{"formula": "methylated amorphous SiO2 with 2.8 Si-CH3/nm² and 1.4 OH/nm² (model of SiOCH)", "case": "inhibitor layer of isopropanol (bound by iPrOH + OH* → C3H7O* + H2O), surface cell area 1.45 nm²", "xc": "optB88-vdW//r2SCAN+rVV10", "remark": "r2SCAN+rVV10 missed its lab check on layers' densities and losses; another form might fill its gaps; one patch of a glass that a learned potential made; the slab may have a lower form; this layer may not form", "saturation packing density, limited by available sites or by a loss of over 0.5 eV in energy gain relative to the first molecule [molecules per nm²]": 0.7}
{"formula": "Ti(HCl)(NH2)CpCl2 adsorbed on N/Ti-terminated TiN(100)", "xc": "r2SCAN+rVV10//rev-vdW-DF2", "remark": "the same calculation in rev-vdW-DF2 missed its lab check; some starts fell apart, so it may be short-lived", "formation energy relative to Ti(s), CH4(g), HCl(g), NH3(g) and H2(g) [eV]": -0.79}
{"formula": "conversion of surface-bound SiClOC(CH3)(CHC(CH3)(O)) to surface-bound SiOC(CH3)(CHC(CH3)(O)) plus one Cl adatom on the silicon-terminated (011) face of MnP-type RhSi (b the shortest axis, c the longest)", "xc": "r2SCAN+rVV10//rev-vdW-DF2", "remark": "the same calculation in rev-vdW-DF2 missed its lab check", "activation barrier relative to the adsorbed reactant [eV]": 0.54}
{"formula": "a free-standing (101) film of 5 cation layers cut from tetragonal (P42/nmc) HfO2", "case": "indexed on a 3.6 × 3.6 × 5.2 Å cell, with 5 H2O taken up on each face per 45 Å² cell", "xc": "r2SCAN+rVV10", "remark": "not checked against measurements; it may have no barrier to the lower form; some molecules are loosely bound and turn easily; sensitive to the arrangement of H; only metastable", "absolute electrostatic potential energy difference between the vacuum regions on either side of the slab [eV]": 0.00, "ionisation potential shift relative to the clean slab (measured from the bulk valence band maximum, averaged over the two faces) [eV]": -0.59}
{"formula": "isolated slab with 8 metal-atom layers built from bulk ferroelectric Pca21 Hf0.5Zr0.5O2 in the (011) orientation", "case": "polar axis c, Hf and Zr in alternate planes, at +3% biaxial strain, with 1 × (OH⁻ added on the positive face and H⁺ added on the negative face) per 40 Å² cell", "xc": "one-shot HSE06 on r2SCAN+rVV10 orbitals and geometries", "remark": "not checked against measurements; sensitive to the arrangement of H; the k-mesh can miss a band edge", "IP of the P+ surface [eV]": 7.86, "ionization potential (IP) of the negative polar face [eV]": 6.09, "electron affinity χ of the positively poled surface [eV]": 3.09, "EA of the negatively polarized surface [eV]": 1.32, "computed band gap (counting any surface states) [eV]": 4.77}
{"formula": "amorphous indium gallium zinc oxide with an atomic ratio of In:Ga:Zn = 1:2:1", "case": "O atom (bonded to 3 Ga; 3.73 Å from the defect) at interstitial H (charge -1; as a hydroxyl; nearest metals Ga at 2.3 Å, In at 2.4 Å, Ga at 2.6 Å, Zn at 2.6 Å and In at 2.6 Å)", "xc": "HSE06 on r2SCAN geometries", "remark": "such values missed their lab check; a learned potential made the glass; metals trap two of the electrons, and in HSE06 such forms are almost never as stable as charge +1; includes a lasting rearrangement of the glass", "¹⁷O C_Q [MHz]": 5.45}
{"formula": "polar orthorhombic (Pca21) Hf0.5Zr0.5O2 with Ca on 3.12% of the cation sites and compensating vacancies on 1.56% of the O sites", "case": "(001) film at -1% biaxial strain, one quasi-random Zr16Hf15CaO63 cell", "xc": "r2SCAN+rVV10", "CN_eff(O)": 3.4, "average bond distance of O to its bonded neighbors [Å]": 2.129}
{"formula": "Ag", "sg": "Fm-3m", "case": "self-supporting film (orientation (111), thickness 1.19 nm), thickness 5 ML, temperature 300 K, current direction [10-1]", "xc": "PBEsol on rescaled r2SCAN geometries", "remark": "not checked against measurements", "ballistic-limit G/W (chemical potential shift Δμ = -0.2 eV) [G₀/nm]": 14.0, "ballistic-limit G/W (chemical potential shift Δμ = -0.1 eV) [G₀/nm]": 14.0, "ballistic-limit G/W (chemical potential shift Δμ = +0.1 eV) [G₀/nm]": 14.2, "ballistic-limit G/W (chemical potential shift Δμ = +0.2 eV) [G₀/nm]": 14.4}
{"formula": "a Si dangling bond (backed by three Si) near the interface of HfO2 on Si(001)", "case": "0.7 Å into the Si from interface 2, the lower (001) face of Si against HfO2, total charge 0, reaction: Si• + H2O → Si-OH + H", "xc": "LC-ωPBE + transition-state theory with a kT/h prefactor", "remark": "one path at one site in one model; the molecule starts bonded to another atom; the released atom ends up bonded, not free; an end point may not be fully relaxed; more than one step, with one saddle converged; not checked against measurements", "common logarithm of the forward rate coefficient in s⁻¹, with zero-point correction, at 125 °C": 8.4, "common logarithm of the forward rate coefficient in s⁻¹, with zero-point correction, at 400 °C": 10.5}
{"formula": "an isolated pair of neutral Be and As atoms", "case": "lowest electronic state found, the interaction energy over the bare nuclei's repulsion", "xc": "scalar-relativistic r2SCAN", "remark": "not checked against measurements", "screening function at r = 0.1 Å": 0.486, "screening function at r = 0.125 Å": 0.422, "screening function at r = 0.15 Å": 0.367, "screening function at r = 0.2 Å": 0.278, "screening function at r = 0.25 Å": 0.215, "screening function at r = 0.3 Å": 0.173}
{"formula": "AlMe2(OiPr) adsorbed on bare Si0.5Ge0.5(100), with buckled dimers (p(2×2))", "case": "non-dissociative adsorption, θ = 0.82 nm⁻²", "xc": "r2SCAN+rVV10", "remark": "one random arrangement of the alloy; at best metastable, as a reacted form is lower in r2SCAN+rVV10", "shortest Al(adsorbate)-Ge(surface) bond length [Å]": 2.53, "shortest O(adsorbate)-Si(surface) bond length [Å]": 1.75, "largest Al-O bond length change, adsorbed minus free molecule [Å]": 0.221, "largest C-O bond length change, adsorbed minus free molecule [Å]": 0.065, "largest Al-C bond length change, adsorbed minus free molecule [Å]": 0.015}
{"formula": "Ir(111) with one fcc-bound O atom per four top-layer Ir atoms (2×2 periodicity)", "case": "C atom (bonded to H, 2 C and Ru, and to Ir of the surface) of intact adsorbed Ru(EtCp)2, surface concentration Γ = 0.98 nm⁻²", "xc": "RPBE ΔSCF on r2SCAN+rVV10 geometries", "remark": "its lab check passed, but had no case like this; partly dissociated, with a bond stretched by over 18%", "Fermi-referenced C 1s XPS binding energy calibrated to a single measured peak [eV]": 284.97}
{"formula": "Ru substituting for Si at the (131) twin boundary in C54 TiSi2", "case": "one solute atom per 0.73 nm², with a the shortest axis and c the longest", "xc": "RPBE", "remark": "not checked against measurements", "solute binding energy at the most stable site relative to a substitutional site in bulk TiSi2, negative if bound [eV]": -1.34}
{"formula": "the reaction CH2CHCHCH* → CH2CHCCH* + H* on Ru(10-15)", "xc": "harmonic transition-state theory on optB88-vdW//rev-vdW-DF2", "remark": "the same calculation in rev-vdW-DF2 missed its lab check on barriers", "log10 k_f(200 °C) in s⁻¹": 9.5, "log10 k_f(300 °C) in s⁻¹": 10.1, "log10 k_f(400 °C) in s⁻¹": 10.6, "log10(k_rev/s⁻¹) at 300 °C, per site at unit coverages": 5.1}
{"formula": "WAl5", "sg": "P6322", "case": "W on the Al site, .2. site of multiplicity 6", "xc": "r2SCAN + dilute-defect thermodynamics", "remark": "not checked against measurements", "apparent activation energy of defect formation at 300 °C in the perfectly stoichiometric compound [eV]": 2.20, "effective formation energy at 300 °C with 0.2 at.% excess Al [eV]": 3.66, "effective formation energy at 300 °C with 0.2 at.% excess W [eV]": 0.40}
{"formula": "H_i near the SiO2/4H-SiC(1-100) interface", "case": "2.0 Å into the 4H-SiC from interface 1, bonded to 1 C + 1 Si at charge +1, bonded to 1 C at charge -1", "xc": "DFT (r2SCAN)", "remark": "one site in one model; the same calculation in HSE06 missed its lab check", "ε(+1/-1) − E_VBM, 4H-SiC [eV]": 1.30}
{"formula": "adjacent V_Mo–H_ad pair in a free-standing 2H-MoS2 monolayer", "xc": "hybrid DFT (HSE06)", "remark": "such sites, shapes and spins missed their lab check", "out-of-plane height of H above the monolayer's outer atomic plane in the 0 charge state [Å]": 1.11, "Q_B(H) at q = 0 [e]": 0.01, "M_tot (spin only, q = -1) [Bohr magnetons]": 0.0, "nearest-neighbor distance of the H atom (to S) in the -1 charge state [Å]": 1.35, "out-of-plane height of H above the monolayer's outer atomic plane in the -1 charge state [Å]": 1.08, "Q_B(H) at q = -1 [e]": 0.00}
{"formula": "gas-phase reaction Hf(MeCp)2Me(OMe) + H2O → Hf(MeCp)2(OH)(OMe) + CH4", "xc": "ωB97M(2)//PBE0-D3(BJ)", "remark": "not checked against measurements; the barrier from the reactants' complex may be much higher", "enthalpy of activation at 298 K (one step, relative to separated reactants) [kJ/mol]": 54.0}
{"formula": "gas-phase EI fragmentation pathway BCl(OH2) + e⁻ → B(OH2) + Cl⁺ + 2e⁻", "xc": "r2SCAN-D4//ωB97X-D3(BJ)", "remark": "not checked against measurements", "thermodynamic threshold energy at 0 K [eV]": 18.02}
{"formula": "HF + SiH3Br reaction yielding HBr + SiH3F in water", "case": "un-ionized molecules at 1 M in pure water, without explicit solvation", "xc": "ωB97M-V/C-PCM//B3LYP-D4", "remark": "checked against only a few measurements", "Gibbs free energy of reaction at 25 °C [kJ/mol]": -31.6}
{"formula": "gaseous LuH3", "case": "name: lutetium trihydride", "xc": "binary-encounter-Bethe (BEB) theory on Hartree-Fock orbitals with an ωB97M-V threshold", "remark": "not checked against measurements; Hartree-Fock's electronic state may differ from DFT's", "total electron ionization cross section at 10 eV [Å²]": 0.0863, "total electron ionization cross section at 12 eV [Å²]": 0.803, "total electron ionization cross section at 15 eV [Å²]": 2.09, "total electron ionization cross section at 20 eV [Å²]": 3.65, "total electron ionization cross section at 30 eV [Å²]": 5.25, "total electron ionization cross section at 50 eV [Å²]": 6.19}
{"formula": "gas-phase ion-pair formation e⁻ + Ru(acac)2(CO) → Ru(acac)(CO)⁺ + acac⁻ + e⁻", "case": "acac: acetylacetonato", "xc": "B2GP-PLYP-D3(BJ)//ωB97X-D3(BJ)", "remark": "not checked against measurements", "thermodynamic threshold energy at 0 K [eV]": 8.39}
{"formula": "bare RuAl(110)", "case": "surface Ru atom (bonded to 6 Al and 4 Ru, and to N and O of the adsorbate; level with the adsorbate-free surface's top heavy atom) beside reacted NO (split into N (on Al and Ru) and O (on Al and Ru)), coverage 1.00 per nm²", "xc": "r2SCAN+rVV10", "remark": "other products may be lower", "d_min(Ru–Al) [Å]": 2.57, "length of the longest ruthenium–aluminum bond [Å]": 2.70, "minimum Ru–Ru bond length [Å]": 2.89, "largest bond length d(Ru–Ru) [Å]": 3.00, "interatomic distance of the Ru-N bond (substrate to adsorbate) [Å]": 1.87, "interatomic distance of the Ru-O bond (substrate to adsorbate) [Å]": 2.47}
{"formula": "AlCl2(AsH3) → AlCl(AsH3) + Cl (gas phase)", "xc": "B2GP-PLYP-D3(BJ)//ωB97X-D3(BJ)", "remark": "not checked against measurements", "BDE at 0 K [eV]": 3.32}